DFT results

## Hf2TaNi intermetallic (P4/mmm, tetragonal), (110) surface, 13.2 Å thick layer
LDA results
density of states N(E) averaged over approximately EF ± 0.2 eV: 0.961 states/eV per atom

## RhSbSe4 (C2/m, monoclinic), 2D slab, 2L
HSE06+D3 results
electron affinity χ: 4.83 eV

## TaNb9 intermetallic (P4/mmm, tetragonal), (110) surface, 4.6 Å thick layer
HSE06 results
work function Φ: 4.48 eV

## Cu3Au-type PdCu3, Bi-for-Pd substitution, site fraction 1/8
HSE06 results
density of states N(E) averaged over approximately EF ± 0.4 eV: 0.216 states/eV per atom

## YPdAuAg intermetallic (I-4m2, tetragonal), neutral vacancy on the Y sublattice, 32-site supercell, all Δμ = 0 relative to the elemental phases
r2SCAN+SOC results
remark: doubtful: it includes the strain energy of another functional's geometry
E_f: 3.01 eV

## Y6AsS5 (C2/m, monoclinic)
LDA results
density of states N(E) averaged over approximately EF ± 0.4 eV: 0.417 states/eV per atom

## Mg2Cd3STe4 (Imm2), (100) surface, 4.5 Å film
HSEsol results
computed energy band gap: 3.21 eV

## CaMgAgGa (F-43m), Au substituting for Ag, 1 in 8
PET-OMat-S (machine-learned potential) results
ΔE_sub: -0.80 eV

## ZrTi3O8 (zirconium titanium oxide) (P-4m2, tetragonal), neutral vacancy on the Ti sublattice (site 1 of 2), supercell of 48 atoms
PBEsol results
net spin magnetisation per cell: 3.983 Bohr magnetons
largest local magnetic moment (spin contribution): 0.616 Bohr magnetons

## Sc2AlN (scandium aluminum nitride) (P6_3/mmc, hexagonal), In-for-Al substitution, site fraction 1/8
r2SCAN results
density of states N(E) averaged over approximately EF ± 0.4 eV: 0.504 states/eV per atom

## RhPoBr (C2/m, monoclinic), 2D slab, 2L
HSE12 results
ionisation energy: 5.68 eV

## Sc2VRh5B2 (P4/mbm), Nb substituting for V, 1 in 4
r2SCAN results
a: 9.345 Å
lattice parameter c: 3.067 Å
⟨dNN⟩ (dopant site, 8-fold coordination): 2.664 Å
change in average atomic volume: 1.036 %

## BaFeRhAs2 (barium iron rhodium arsenide) (I-4m2, tetragonal), (100) surface, 6.0 Å thick layer
PBEsol+DMFT results
maximum long-time d-shell magnetic moment in the paramagnetic phase: 2.211 Bohr magnetons
largest instantaneous d-shell moment m_inst: 2.493 Bohr magnetons

## InGaSb2 (Pm), Si substituting for Sb (site 5 of 6), 1 in 12
r2SCAN results
ΔE_sub: 0.96 eV

## Sc5C (scandium carbide) (R-3m, rhombohedral)
r2SCAN results
density of states N(E) averaged over approximately EF ± 0.2 eV: 1.380 states/eV per atom

## InAlPAs (I212121), Se substituting for As, 1 in 10
r2SCAN results
computed maximum gap around the Fermi energy: 1.696 eV
computed electronic gap between occupied and empty levels: 0.000 eV

## Zr7TaC4N4 (Pm, monoclinic), Bi-for-Zr substitution (site 3 of 7), site fraction 1/21
optPBE-vdW results
density of states N(E) averaged over approximately EF ± 0.4 eV: 0.309 states/eV per atom

## Be4B (P4/nmm), (100) surface, 6.7 Å film
HISS results
remark: doubtful: it includes the strain energy of another functional's geometry
E_surf: 2.22 J/m²

## Pt2Cu3 intermetallic (P4_2/m, tetragonal), neutral vacancy on the Cu sublattice (next to 6 Cu and 6 Pt), supercell of 40 atoms
HISS results
density of states N(E) averaged over approximately EF ± 0.4 eV: 0.325 states/eV per atom

## RuIr3 intermetallic (R-3m, rhombohedral), (11-20) surface, 8.1 Å thick layer
PBEsol results
E_surf: 3.38 J/m²

## Ga2Se2Te (I4_1md, tetragonal), Zn-for-Ga substitution, site fraction 1/16
LDA results
remark: doubtful
net spin magnetisation per cell: 0.491 Bohr magnetons
largest local magnetic moment (spin contribution): 0.201 Bohr magnetons

## Ga2AlAsSe3 (Cm), Ge substituting for Al, 1 in 6
LDA results
remark: doubtful: it includes the strain energy of another functional's geometry
ΔE_sub: 2.10 eV

## La2NiCuSi4 (lanthanum nickel copper silicide) (C2, monoclinic), Pb-for-Si substitution (site 4 of 4), site fraction 1/16
HSE06 results
density of states N(E) averaged over approximately EF ± 0.4 eV: 0.252 states/eV per atom

## HgTlInPbBr4 (Cm, monoclinic)
MS2 results
average electron effective mass: 0.36 m_0